Calculated properties

When an O-vacancy defect near the HfO$_2$(100) (orthorhombic)/SiO$_2$ (amorphous) interface (5.8 Å on the HfO$_2$ (orthorhombic) side of interface 1, site bonded to 3 hafnium atoms) is calculated with HSE06 (remark: one site in one model; this method missed its lab check), the vertical charge transition level (0 → -1, at the charge-0 geometry) above the valence band edge of orthorhombic HfO$_2$ is 6.12 eV, the reorganisation energy released in charge state -1 after vertical charge transition from 0 is 0.80 eV, the vertical charge transition level (-1 → 0, at the charge--1 geometry) above the valence band edge of orthorhombic HfO$_2$ is 4.40 eV, the reorganisation energy released in charge state 0 after vertical charge transition from -1 is 0.92 eV and the offset ΔQ of the potential energy minima in the configuration coordinate diagram, 0/-1 is 3.1 amu^½ Å.